Simulation summary

Calculations on Cr substituting for In in wurtzite InAs in P63mc (1 in 18) with DFT-r2SCAN yield a calculated E_gap (HOMO-LUMO) of 0.000 eV. With DD-r2SCANH, we obtain for the Te_{Br} defect (3-fold site) in Br₂ClK in Cm (1 in every 16 substituted) (remark: doubtful) a calculated maximum gap around the Fermi energy of 2.811 eV. With OFR2, we obtain for the V_{Se} (q = 0) defect (site 2 of 4) in HfPt₂Se₈Sn in C2/m (supercell size: 24 atoms, reference: pure elements) (remark: doubtful: it includes the strain energy of another functional's geometry) an E_f of 1.95 eV. With r2SCAN+D3(BJ)-ATM, we obtain for Ta5NbC3Se6 in Cm a DOS near EF (about ±0.4 eV) of 0.220 states/eV per atom and an energy relative to the composition-weighted average of Nb₂CSe₂ and Ta₂CSe₂ in their R3̄m forms of -1.862 meV/atom. Calculations on Ag substituting for Rh in BaRh2Zn in R-3m (25% Ag) with DFT-r2SCAN yield a cell parameter a of 4.478 Å, a length of lattice vector c of 16.53 Å, an average distance from the impurity site to the 7 nearest atoms of 2.767 Å and a volume change per atom of 1.704 %. With DFT (LDA), we obtain for the (101̄0) face of NiSi₂Sr in R3̄m (6.7 Å thick layer) (remark: doubtful) a DOS near EF (about ±0.2 eV) of 0.522 states/eV per atom. Calculations on the (101) face of Au₂SiTe₄ in I4̄2m (5.2 Å thick layer) with HISS yield a DOS near EF (about ±0.2 eV) of 0.482 states/eV per atom. With r2SCAN+rVV10+SOC, we obtain for N₇NbTa₆ in Pm a DOS near EF (about ±0.4 eV) of 0.039 states/eV per atom.